Calculated properties

According to PBEsol, monoclinic LaPrSc2Pt4Ge4 (C2/m) has an average distance between La and its 14 nearest neighbours of 3.292 Å and an average distance between Pr and its 14 nearest neighbours of 3.278 Å.